Computed values

crystal & symmetry & system & method & remark & result \\
\hline
cubic boron monoarsenide & F$\bar{4}$3m, no. 216 & substitutional S impurity at the As site, neutral charge state, 1 unpaired electron, defect concentration 1 × 10²⁰ cm⁻³ & r2SCAN + T-matrix and Boltzmann transport & this method missed its lab check; leaves out scattering by the defect's spin or reorientation & average phonon-defect scattering rate at 1.5 THz due to the mass difference only 0.070 ns⁻¹; average phonon-defect scattering rate at 2 THz due to the mass difference only 0.22 ns⁻¹; average phonon-defect scattering rate at 3 THz due to the mass difference only 1.2 ns⁻¹; average phonon-defect scattering rate at 4 THz due to the mass difference only 4.4 ns⁻¹; average phonon-defect scattering rate at 6 THz due to the mass difference only 31 ns⁻¹; average phonon-defect scattering rate at 8 THz due to the mass difference only 49 ns⁻¹ \\
wurtzite ZnO & P63mc & Pd on Zn's site, charge +1, 3 unpaired electrons, no free-carrier scattering, 1e20 defects/cm³ & r2SCAN + T-matrix and Boltzmann transport & this method missed its lab check on dopants that give free carriers; leaves out scattering by the defect's spin or reorientation & average phonon-defect scattering rate at 1.5 THz due to the mass difference only 0.51 ns⁻¹; average phonon-defect scattering rate at 2 THz due to the mass difference only 2.5 ns⁻¹; average phonon-defect scattering rate at 3 THz due to the mass difference only 17 ns⁻¹; average phonon-defect scattering rate at 4 THz due to the mass difference only 13 ns⁻¹ \\